| crystal | space group | case | theory | remark | E_form [eV] |
|---|---|---|---|---|---|
| H3CuZnO3Cl | P21/m | neutral hydrogen interstitial, 36-atom supercell, referenced to the pure elements | HSE06 | doubtful: it includes the strain energy of another functional's geometry | 0.63 |
| Zr5BN4 | I4/m | neutral zirconium vacancy (next to 1 B and 5 N), 30-atom supercell, referenced to the pure elements | PET-MAD-S 1.6 (machine-learned potential) | - | 4.53 |
| LaAuS2 | Pmma | neutral sulfur interstitial, 32-atom supercell, referenced to the pure elements | r2SCAN+D4 | doubtful: it includes the strain energy of another functional's geometry | 0.41 |
| Cd6SSe5 | Cmmm | neutral cadmium vacancy (site 4 of 4), 24-atom supercell, referenced to the pure elements | PET-MAD-S 1.6 (machine-learned potential) | - | 2.40 |
| Mn3Co8Si5 | Pm-3m | neutral cobalt vacancy, 32-atom supercell, referenced to the pure elements | r²SCAN | - | 1.51 |
| SrCoZnP | P4/nmm | neutral P vacancy, 32-atom cell, from the pure elements | r²SCAN | - | 4.06 |
| PbSnSSe | P21/m | neutral lead interstitial, 32-atom supercell, referenced to the pure elements | LDA | doubtful: it includes the strain energy of another functional's geometry | 1.32 |
| Hf2Zr5C3N4 | Cm | neutral C-on-N antisite (site 3 of 4), 42-atom cell, from the pure elements | PBEsol | - | 1.73 |